Crystal & Case & Functional & Remark & Result \\
\hline
surface reaction CH3CHC_ads → CH2CHC_ads + H_ads on single-crystal Rh(211) & - & rev-vdW-DF2 & - & C-H bond length in the transition state (breaking bond) 1.43 angstrom; ν‡ (magnitude of the imaginary frequency, fixed slab) 730 cm^-1; transition-state net Bader charge of the adsorbate -0.34 e; zero-point energy correction to the forward activation energy -0.12 eV \\
Langmuir–Hinshelwood step cyclo[C(C(C)(CH3))CHCHC(CH2)CHCH](a) + O(a) → cyclo[C(C(C)(CH3))CHCHC(CH)CHCH](a) + OH(a) over Ru(10-11) & - & rev-vdW-DF2 & - & C-H bond length in the transition state (breaking bond) 1.46 angstrom; d(H–O) at the transition state for the incipient bond 1.28 angstrom; ν‡ (magnitude of the imaginary frequency, fixed slab) 1674 cm^-1; transition-state net Bader charge of the adsorbate -1.79 e; zero-point energy correction to the forward activation energy -0.14 eV \\
reaction Ni(acac)* → Ni(CH3C(O)CHC(CH2)O)* + H* on Si-terminated NiSi2(111) & acac: acetylacetonate & rev-vdW-DF2 & the barrier may be far too high, as the path may not begin at the reactant's lowest pose & C-H bond length in the transition state (breaking bond) 1.41 angstrom; ν‡ (magnitude of the imaginary frequency, fixed slab) 889 cm^-1; transition-state net Bader charge of the adsorbate -1.54 e; zero-point energy correction to the forward activation energy -0.16 eV \\
the reaction CH3CHO* → CH3CO* + H* on Ni-terminated δ-Ni2Si(100) (axes b < a < c) & - & rev-vdW-DF2 & - & C-H bond length in the transition state (breaking bond) 1.52 angstrom; ν‡ (magnitude of the imaginary frequency, fixed slab) 672 cm^-1; transition-state net Bader charge of the adsorbate -0.33 e; zero-point energy correction to the forward activation energy -0.13 eV \\
reaction Mo(CH2CHCH2)Cp(CO)2* → Mo(CH2CHCH)Cp(CO)2* + H* on Mo(110) & - & rev-vdW-DF2 & it probably has a faster way to split & C-H bond length in the transition state (breaking bond) 1.57 angstrom; ν‡ (magnitude of the imaginary frequency, fixed slab) 942 cm^-1; transition-state net Bader charge of the adsorbate -2.76 e; zero-point energy correction to the forward activation energy -0.13 eV \\
surface reaction CH2C(O)O_ads → CHC(O)O_ads + H_ads on single-crystal Ir(111) & - & rev-vdW-DF2 & - & C-H bond length in the transition state (breaking bond) 1.48 angstrom; ν‡ (magnitude of the imaginary frequency, fixed slab) 681 cm^-1; transition-state net Bader charge of the adsorbate -0.59 e; zero-point energy correction to the forward activation energy -0.14 eV \\
dissociation of surface-bound cyclo[C(CCH3)CHCHCHCH] into cyclo[C(CCH3)CCHCHCH]* and H* on CoSi2(111) terminated by Si & - & rev-vdW-DF2 & - & C-H bond length in the transition state (breaking bond) 1.63 angstrom; ν‡ (magnitude of the imaginary frequency, fixed slab) 614 cm^-1; transition-state net Bader charge of the adsorbate -1.42 e; zero-point energy correction to the forward activation energy -0.13 eV \\
surface reaction CH3CHC_ads → CH2CHC_ads + H_ads on single-crystal Co(0001) & - & rev-vdW-DF2 & - & C-H bond length in the transition state (breaking bond) 1.57 angstrom; ν‡ (magnitude of the imaginary frequency, fixed slab) 969 cm^-1; transition-state net Bader charge of the adsorbate -0.69 e; zero-point energy correction to the forward activation energy -0.17 eV \\
acac* → CH3C(O)CHC(CH2)O* + H* reaction on nickel/silicon-terminated NiSi(111) & acac: acetylacetonate & rev-vdW-DF2 & - & C-H bond length in the transition state (breaking bond) 1.50 angstrom; ν‡ (magnitude of the imaginary frequency, fixed slab) 1039 cm^-1; transition-state net Bader charge of the adsorbate -2.67 e; zero-point energy correction to the forward activation energy -0.18 eV \\
elementary step cyclo[CH2CH2CHCHCH]* → CpH* + H* over W(110) & - & rev-vdW-DF2 & - & C-H bond length in the transition state (breaking bond) 1.47 angstrom; ν‡ (magnitude of the imaginary frequency, fixed slab) 824 cm^-1; transition-state net Bader charge of the adsorbate -1.03 e; zero-point energy correction to the forward activation energy -0.09 eV \\
CH3CH* → CH2CH* + H* on the Al-terminated Al3Ta(110) surface & - & rev-vdW-DF2 & - & C-H bond length in the transition state (breaking bond) 1.64 angstrom; ν‡ (magnitude of the imaginary frequency, fixed slab) 1050 cm^-1; transition-state net Bader charge of the adsorbate -1.61 e; zero-point energy correction to the forward activation energy -0.14 eV \\
CHOH* → COH* + H* on the Si-terminated NbSi2(10-12) surface & - & rev-vdW-DF2 & - & C-H bond length in the transition state (breaking bond) 1.47 angstrom; ν‡ (magnitude of the imaginary frequency, fixed slab) 834 cm^-1; transition-state net Bader charge of the adsorbate -1.25 e; zero-point energy correction to the forward activation energy -0.15 eV \\
MoSi2(10-11) surface reaction CH3CHCH* → CH2CHCH* + H* (hexagonal crystal structure, Si-terminated slab) & - & rev-vdW-DF2 & - & C-H bond length in the transition state (breaking bond) 1.67 angstrom; ν‡ (magnitude of the imaginary frequency, fixed slab) 798 cm^-1; transition-state net Bader charge of the adsorbate -1.20 e; zero-point energy correction to the forward activation energy -0.17 eV \\
the reaction (Cp)* → cyclo[CCHCHCHCH]* + H* on Si-terminated TiSi(210) (axes b < c < a) & - & rev-vdW-DF2 & - & C-H bond length in the transition state (breaking bond) 1.61 angstrom; ν‡ (magnitude of the imaginary frequency, fixed slab) 1098 cm^-1; transition-state net Bader charge of the adsorbate -1.14 e; zero-point energy correction to the forward activation energy -0.21 eV \\
CH3CH2CH3* → CH3CH2CH2* + H* on the Si-terminated Mo3Si(110) surface & - & rev-vdW-DF2 & the barrier may be too low, as DFT didn't follow the whole path & C-H bond length in the transition state (breaking bond) 1.76 angstrom; ν‡ (magnitude of the imaginary frequency, fixed slab) 218 cm^-1; transition-state net Bader charge of the adsorbate -0.63 e; zero-point energy correction to the forward activation energy -0.11 eV \\
reaction tmm* → CH2C(CH)CH2* + H* on Ru/Si-terminated CsCl-type RuSi(110) & tmm: trimethylenemethane & rev-vdW-DF2 & - & C-H bond length in the transition state (breaking bond) 1.69 angstrom; ν‡ (magnitude of the imaginary frequency, fixed slab) 804 cm^-1; transition-state net Bader charge of the adsorbate -1.40 e; zero-point energy correction to the forward activation energy -0.15 eV \\